Calculated properties

LDA gives rhombohedral InBiTe2 [R3m, No. 160] a mean electron mass of 0.23 electron masses. HSE06 predicts that RbAgH3 [I4/mmm] has a mean electron mass of 0.43 electron masses. PBEsol predicts that trigonal LiScSe2 [P-3m1, No. 164] has a mean electron mass of 0.55 electron masses. r²SCAN gives monoclinic Cu2InGaO4 [P2/m, No. 10] a mean electron mass of 0.48 electron masses. vdW-DF2 gives orthorhombic Cs3Na3H4F2 [Amm2, No. 38] a mean electron mass of 1.03 electron masses. r2SCAN+D3(BJ) gives orthorhombic VIn3O4Cl4 [Fmm2, No. 42] (remark: doubtful) a mean electron mass of 5.60 electron masses. mBJ predicts that tetragonal Pb4CdTeSe4 [I4/m, No. 87] has a mean electron mass of 0.24 electron masses. PBEsol gives LiBeAs [P63mc] a mean electron mass of 0.41 electron masses. HISS gives rhombohedral Cd3HgS2Se2 [R3m, No. 160] a mean electron mass of 0.12 electron masses. r²SCAN gives orthorhombic ZnCdHfO4 [Amm2, No. 38] a mean electron mass of 0.30 electron masses. PBEsol predicts that tetragonal K2MgGeS4 [I-42m, No. 121] has a mean electron mass of 0.66 electron masses. r²SCAN predicts that AuAlSeS [P-1] has a mean electron mass of 0.29 electron masses. rMS-RPBEl predicts that monoclinic CaCdH2O2F2 [Pm, No. 6] has a mean electron mass of 0.52 electron masses. HSE06 gives tetragonal ordered In0.2Al0.8Sb [I-4m2, No. 119] (remark: doubtful) a mean electron mass of 0.29 electron masses. BEEF-vdW predicts that tetragonal K2LiScBr6 [I4/m, No. 87] (remark: doubtful) has a mean electron mass of 3.41 electron masses. r²SCAN predicts that ScVO4 [C2/m] (remark: doubtful) has a mean electron mass of 1.78 electron masses. PBEsol predicts that rhombohedral lithium thioindate [R3m, No. 160] has a mean electron mass of 0.18 electron masses. vdW-DF3-opt2 predicts that cubic CsBaHgSb [F-43m, No. 216] has a mean electron mass of 0.18 electron masses. r2SCAN+SOC predicts that TlMgGaCl6 [P312] has a mean electron mass of 1.04 electron masses. r²SCAN gives orthorhombic LiTlBr2 [Cmcm, No. 63] a mean electron mass of 0.53 electron masses. PBEsol predicts that tetragonal Ga4BP5 [I-4, No. 82] has a mean electron mass of 0.31 electron masses. mBJ gives tetragonal YScSbAsO8 [I-4m2, No. 119] a mean electron mass of 0.96 electron masses. vdW-DF-cx predicts that rhombohedral ScAs3Te6 [R3m, No. 160] (remark: doubtful) has a mean electron mass of 0.11 electron masses. r²SCAN predicts that monoclinic ordered Cs2Se0.5S2.5 [Cm, No. 8] has a mean electron mass of 0.66 electron masses.